First-principles data

At the rev-vdW-DF2 with HSE06 band edges level, an interstitial Mo atom (Mo(i)) in ZB InP (μi = μi(pure element) for every species) (remark: a lower state may be missing; not checked against measurements) shows a formation energy with the Fermi level at midgap of 3.75 eV and a most stable charge state with the Fermi level at midgap of 1 e.
According to hybrid DFT (HSE06), a F-on-Te substitution (F(Te)) in rhombohedral Sb2Te3 (R-3m, #166) (Wyckoff site 3a, coordination number 6 with Sb ligands, mean distance 3.16 Å, each chemical potential equal to the energy per atom of the pure element) (remark: an unsure finite-size correction; not checked against measurements) has a formation energy with the Fermi level at midgap of -1.87 eV, a most stable charge state with the Fermi level at midgap of 1 e, an E_f(q = +1, EF = E_VBM) of -2.08 eV and an E_f(q = -1, EF = E_VBM) of -1.61 eV.
According to hybrid DFT (HSE06), a Na-on-Mg substitution (Na(Mg)) in rock-salt MgO (μi = μi(pure element) for every species) (remark: not checked against measurements) has a formation energy with the Fermi level at midgap of 2.70 eV, a most stable charge state with the Fermi level at midgap of -1 e, an E_f(q = 0, EF = E_VBM) of 5.66 eV and an E_f(q = -1, EF = E_VBM) of 5.96 eV.
At the rev-vdW-DF2 with HSE06 band edges level, a Ru-on-Ge substitution (Ru(Ge)) in alpha-GeTe (μi = μi(pure element) for every species) (remark: not checked against measurements) shows a formation energy with the Fermi level at midgap of 1.22 eV and a most stable charge state with the Fermi level at midgap of -3 e.
According to rev-vdW-DF2 with HSE06 band edges, a Ge-on-In substitution (Ge(In)) in cubic InAs (F-43m, #216) (μi = μi(pure element) for every species) (remark: not checked against measurements) has a formation energy with the Fermi level at midgap of 0.23 eV and a most stable charge state with the Fermi level at midgap of 1 e.
According to hybrid DFT (HSE06), a Sb-on-Al substitution (Sb(Al)) in alpha-AlF3 (R-3c, #167) (μi = μi(pure element) for every species) (remark: not checked against measurements) has a formation energy with the Fermi level at midgap of 7.82 eV, a most stable charge state with the Fermi level at midgap of 0.00 e, an E_f(q = +2, EF = E_VBM) of -0.24 eV, an E_f(q = +1, EF = E_VBM) of 3.74 eV, an E_f(q = 0, EF = E_VBM) of 7.82 eV and an E_f(q = -2, EF = E_VBM) of 25.99 eV.
According to rev-vdW-DF2 with HSE06 band edges, an interstitial H atom (H(i)) in ferroelectric orthorhombic ZrO2 (μi = μi(pure element) for every species) (remark: a lower state may be missing; not checked against measurements) has a formation energy with the Fermi level at midgap of 0.23 eV and a most stable charge state with the Fermi level at midgap of 1 e.
At the rev-vdW-DF2 with HSE06 band edges level, a Ge-on-Nb substitution (Ge(Nb)) in ferroelectric LiNbO3 (R3c, #161) (μi = μi(pure element) for every species) (remark: not checked against measurements) shows a formation energy with the Fermi level at midgap of 5.18 eV and a most stable charge state with the Fermi level at midgap of -1 e.